First-principles data

We ran optPBE-vdW on K2SnBr4 (C2/m, monoclinic) (remark: doubtful: it relaxed to a cell whose proportions differ from the given one's by over 8%) and found that its electron effective mass m* is 0.63 m_e.
When HfTi2S6 (P-31m, trigonal) (-1.5% equibiaxial strain in (0001)) is calculated with B1WC, the calculated min. direct gap is 1.570 eV.